Calculated properties

Calculations on the (001) surface of CrNb10VAsTe15 in Pm with r²SCAN yield an adsorption energy E_ads of H at the r2SCAN level of -1.01 eV, an adsorption energy E_ads of N at the r2SCAN level of -1.95 eV and a r2SCAN-calculated ΔΔE_ads(H − N) of 0.94 eV.
With r²SCAN, we obtain for trigonal Mg8Hg4Ti8O11 in P-3m1 (remark: the magnetic order is undecided) a net magnetic moment μ of 0.05 μ_B/atom.